Simulation summary

WN [Pnma, orthorhombic] by CHGNet 0.3.0 (machine-learned potential) → VRH shear modulus G 87.60 GPa, Hill-averaged Young's modulus 240.8 GPa, Poisson's ratio (Voigt–Reuss–Hill average) 0.374, polycrystalline longitudinal sound velocity 5.250 km/s, transverse acoustic velocity vT in polycrystalline form 2.352 km/s, θD from elastic constants 362.2 K; vs experiment: WN (phase not stated): Young's modulus 390 GPa (single crystal)
Ca2Ir4GaSi3 [P-4m2] by SevenNet-l3i5 (machine-learned potential) → VRH shear modulus G 36.94 GPa, Hill-averaged Young's modulus 102.9 GPa, stiffness matrix element C11 209.1 GPa, stiffness matrix element C12 131.7 GPa, stiffness matrix element C13 137.4 GPa, stiffness matrix element C33 210.4 GPa
Cu3AsSSe3 [Cm, monoclinic] by PET-OMat-S (machine-learned potential) → VRH shear modulus G 24.24 GPa, Hill-averaged Young's modulus 64.81 GPa, Poisson's ratio (Voigt–Reuss–Hill average) 0.337, polycrystalline longitudinal sound velocity 4.336 km/s, transverse acoustic velocity vT in polycrystalline form 2.150 km/s, θD from elastic constants 259.8 K
Zr3SrBa2O9 [Pmm2, orthorhombic] by SevenNet-0 (machine-learned potential) → VRH shear modulus G 79.72 GPa, Hill-averaged Young's modulus 202.4 GPa, Poisson's ratio (Voigt–Reuss–Hill average) 0.270, polycrystalline longitudinal sound velocity 6.677 km/s, transverse acoustic velocity vT in polycrystalline form 3.749 km/s, θD from elastic constants 501.2 K
PdAuSb2 [P-3m1], at 2 GPa by SevenNet-l3i5 (machine-learned potential) → VRH shear modulus G 13.92 GPa, Hill-averaged Young's modulus 39.89 GPa, stiffness matrix element C11 119.3 GPa, stiffness matrix element C12 95.13 GPa, stiffness matrix element C13 84.20 GPa, stiffness matrix element C33 128.6 GPa
La2Si2O7 [Fd-3m] by PBEsol → VRH shear modulus G 98.06 GPa, Hill-averaged Young's modulus 254.1 GPa, stiffness matrix element C11 317.1 GPa, stiffness matrix element C12 152.0 GPa, stiffness matrix element C44 110.0 GPa
CsAgCdS2 [I-4m2] by BLYP → VRH shear modulus G 10.09 GPa, Hill-averaged Young's modulus 26.25 GPa, stiffness matrix element C11 51.54 GPa, stiffness matrix element C12 9.67 GPa, stiffness matrix element C13 11.41 GPa
AgRu5W4 [C2/m, monoclinic] by PET-MAD-S 1.6 (machine-learned potential) → VRH shear modulus G 111.6 GPa, Hill-averaged Young's modulus 294.5 GPa, Poisson's ratio (Voigt–Reuss–Hill average) 0.319, polycrystalline longitudinal sound velocity 5.255 km/s, transverse acoustic velocity vT in polycrystalline form 2.708 km/s, θD from elastic constants 368.4 K
In5PAs3Sb [Imm2, orthorhombic] by PBEsol → VRH shear modulus G 25.44 GPa, Hill-averaged Young's modulus 66.02 GPa, Poisson's ratio (Voigt–Reuss–Hill average) 0.297, HV (empirical estimate) 3.842 GPa, polycrystalline longitudinal sound velocity 4.012 km/s, transverse acoustic velocity vT in polycrystalline form 2.154 km/s
CaNi3Si2 [P6/mmm] by PET-OMat-S (machine-learned potential) → VRH shear modulus G 67.93 GPa, Hill-averaged Young's modulus 172.8 GPa, stiffness matrix element C11 188.6 GPa, stiffness matrix element C12 72.00 GPa, stiffness matrix element C13 90.91 GPa, stiffness matrix element C33 275.0 GPa
Ni2PtWGe2 [P4mm, tetragonal] by PET-OMat-S (machine-learned potential) → VRH shear modulus G 48.11 GPa, Hill-averaged Young's modulus 133.1 GPa, stiffness matrix element C11 219.4 GPa, stiffness matrix element C12 165.7 GPa, stiffness matrix element C13 167.9 GPa, stiffness matrix element C33 286.9 GPa
Zn2KCsP2 [P-3m1, trigonal], keeping the CsKZn2As2 lattice by PBEsol → VRH shear modulus G 22.79 GPa, Hill-averaged Young's modulus 52.75 GPa, stiffness matrix element C11 78.48 GPa, stiffness matrix element C12 12.29 GPa, stiffness matrix element C13 4.74 GPa
SnGe2SiO8 [P-4, tetragonal] by MACE-MPA-0 (machine-learned potential) → VRH shear modulus G 14.63 GPa, Hill-averaged Young's modulus 37.31 GPa, stiffness matrix element C11 60.63 GPa, stiffness matrix element C12 -7.85 GPa, stiffness matrix element C13 23.53 GPa, stiffness matrix element C33 62.97 GPa
AuCu2Mg [I-4m2] by PET-MAD-S 1.6 (machine-learned potential) → VRH shear modulus G 36.99 GPa, Hill-averaged Young's modulus 99.35 GPa, stiffness matrix element C11 122.3 GPa, stiffness matrix element C12 99.60 GPa, stiffness matrix element C13 91.04 GPa, stiffness matrix element C33 142.6 GPa
Zr3Fe2Cu [P4/mmm] by SevenNet-l3i5 (machine-learned potential) → VRH shear modulus G 27.90 GPa, Hill-averaged Young's modulus 78.15 GPa, stiffness matrix element C11 184.8 GPa, stiffness matrix element C12 114.3 GPa, stiffness matrix element C13 110.3 GPa, stiffness matrix element C33 150.3 GPa
Cu2CdGeSeS3 [P1], P1 order with 50% unlike pairs by MACE-MPA-0 (machine-learned potential) → VRH shear modulus G 22.05 GPa, Hill-averaged Young's modulus 58.90 GPa, largest normal-mode wavenumber at the simulation cell's Brillouin-zone center 328.3 1/cm, energy difference ΔE with respect to the Cm arrangement having 67% dissimilar-atom pairs 14.67 meV per atom, Poisson's ratio (Voigt–Reuss–Hill average) 0.336, polycrystalline longitudinal sound velocity 4.328 km/s
RuZr6Si2 [P-62m, hexagonal], keeping the Zr6RuGa2 lattice by SevenNet-l3i5 (machine-learned potential) → VRH shear modulus G 38.11 GPa, Hill-averaged Young's modulus 101.4 GPa, stiffness matrix element C11 164.9 GPa, stiffness matrix element C12 83.01 GPa, stiffness matrix element C13 79.49 GPa, stiffness matrix element C33 108.6 GPa
PbZnNaSb [F-43m, cubic] by vdW-DF3-opt2 → VRH shear modulus G 5.68 GPa, Hill-averaged Young's modulus 16.16 GPa, stiffness matrix element C11 45.54 GPa, stiffness matrix element C12 29.14 GPa, stiffness matrix element C44 4.43 GPa, Poisson's ratio (Voigt–Reuss–Hill average) 0.422
PbZrMg2O6 [R3, rhombohedral], keeping the Mg2ZrSnO6 lattice by r²SCAN → VRH shear modulus G 83.21 GPa, Hill-averaged Young's modulus 214.9 GPa, stiffness matrix element C11 306.1 GPa, stiffness matrix element C12 144.9 GPa, stiffness matrix element C13 107.2 GPa
PbGe2Br6 [C2/m] by SevenNet-l3i5 (machine-learned potential) → VRH shear modulus G 1.52 GPa, Hill-averaged Young's modulus 3.67 GPa, Poisson's ratio (Voigt–Reuss–Hill average) 0.202, polycrystalline longitudinal sound velocity 1.141 km/s, transverse acoustic velocity vT in polycrystalline form 0.697 km/s, θD from elastic constants 62.67 K
PdPtZr2 [P21/m, monoclinic] by MACE-MPA-0 (machine-learned potential) → VRH shear modulus G 40.11 GPa, Hill-averaged Young's modulus 109.3 GPa, Poisson's ratio (Voigt–Reuss–Hill average) 0.363, polycrystalline longitudinal sound velocity 4.235 km/s, transverse acoustic velocity vT in polycrystalline form 1.964 km/s, θD from elastic constants 245.4 K
HgCu2SiSeTe3 [Cc, monoclinic] by PET-MAD-S 1.6 (machine-learned potential) → VRH shear modulus G 15.34 GPa, Hill-averaged Young's modulus 41.64 GPa, largest normal-mode wavenumber at the simulation cell's Brillouin-zone center 340.1 1/cm, energy difference ΔE with respect to the Cm arrangement having 67% dissimilar-atom pairs 91.60 meV per atom, Poisson's ratio (Voigt–Reuss–Hill average) 0.357, polycrystalline longitudinal sound velocity 3.312 km/s
TlAuSe [P4/nmm] by rev-vdW-DF2 → VRH shear modulus G 7.57 GPa, Hill-averaged Young's modulus 21.26 GPa, stiffness matrix element C11 49.14 GPa, stiffness matrix element C12 24.18 GPa, stiffness matrix element C13 35.17 GPa, stiffness matrix element C33 45.72 GPa
AlPd7 [I4/mmm, tetragonal] by EAM (force field) → VRH shear modulus G 45.05 GPa, Hill-averaged Young's modulus 124.1 GPa, stiffness matrix element C11 205.6 GPa, stiffness matrix element C12 151.4 GPa, stiffness matrix element C13 150.8 GPa, stiffness matrix element C33 202.8 GPa